Computed values

compound & space group & system & lab value & functional & result \\
\hline
Sc2Os5B4 & Pbam & - & - & r2SCAN meta-GGA & density 13.90 g/cm³; energy above competing phases 11 meV/atom; cohesive energy 7.20 eV/atom; states at Fermi level 0.15 per eV per atom \\
Ga4SnO7 & Pmn21 & - & - & r2SCAN meta-GGA & density 4.84 g/cm³; energy above competing phases 95 meV/atom; cohesive energy 4.75 eV/atom \\
Ga4GeSb2Se & I-4 & - & - & r²SCAN+rVV10 & density 5.41 g/cm³; energy above competing phases 17 meV/atom; cohesive energy 3.32 eV/atom \\
CdBeS2 & Pna21 & - & - & r²SCAN+rVV10 & density 4.08 g/cm³; energy above competing phases 25 meV/atom; cohesive energy 3.83 eV/atom \\
TmCoSi & P4/nmm & - & - & r2SCAN meta-GGA & density 8.55 g/cm³; energy above competing phases -30 meV/atom; states at Fermi level 0.50 per eV per atom \\
YBi15O24 & Pm & - & - & r²SCAN+rVV10 & density 9.08 g/cm³; energy above competing phases 37 meV/atom; cohesive energy 4.25 eV/atom \\
MgC20N2F28 & P-1 & - & - & r²SCAN+rVV10 & density 2.39 g/cm³; energy above competing phases 309 meV/atom; cohesive energy 4.95 eV/atom \\
Na2HgSiTe4 & C2 & no spin & - & r²SCAN+rVV10 & density 5.09 g/cm³; cohesive energy 2.73 eV/atom \\
AgPtTe4 & P2/m & - & - & r2SCAN meta-GGA & density 8.43 g/cm³; energy above competing phases 39 meV/atom; cohesive energy 3.14 eV/atom; states at Fermi level 0.42 per eV per atom \\
rhombohedral erbium oxyfluoride & - & - & ErOF (phase not stated): density = 8.65 g/cm³ & r2SCAN meta-GGA & density 8.88 g/cm³; energy above competing phases -22 meV/atom \\
Cr3MnAl2 & P4mm & nonmagnetic calculation & - & r2SCAN meta-GGA & density 6.08 g/cm³; cohesive energy 3.46 eV/atom; states at Fermi level 0.578 per eV per atom \\
K2Pt2Sn & C2/c & - & - & r²SCAN+rVV10 & density 7.44 g/cm³; energy above competing phases 17 meV/atom; cohesive energy 3.86 eV/atom; states at Fermi level 0.27 per eV per atom \\
Ba3BiO & Pm-3m & - & - & r²SCAN+rVV10 & density 6.68 g/cm³ \\
Dy5Se4 & R-3m & - & - & r²SCAN+rVV10 & density 8.44 g/cm³; energy above competing phases 26 meV/atom; states at Fermi level 0.54 per eV per atom \\
Gd6Ni12Ga4H & Im-3m & - & - & r2SCAN meta-GGA & density 9.21 g/cm³; cohesive energy 4.58 eV/atom; states at Fermi level 0.526 per eV per atom \\
CdGa7Al8Sb16 & P1 & - & - & DFT (PBEsol) & density 4.93 g/cm³; energy above competing phases 16 meV/atom; states at Fermi level 0.20 per eV per atom \\